[r2SCAN+U+rVV10] Br₆MnRbTl in #163: Curie point = 60 K, T_MFA = 83 K, paramagnetic Curie temperature θp = 83 K, energy width of the spin-wave spectrum = 29 meV, spin-wave stiffness coefficient = 109 meV Å², A_exch = 0.42 pJ/m
[r²SCAN] SrPdCuAs2 in P4/nmm: magnitude of the Cu quadrupole coupling constant = 2.61 MHz, highest zero-field quadrupole resonance frequency of the Cu nuclei = 1.30 MHz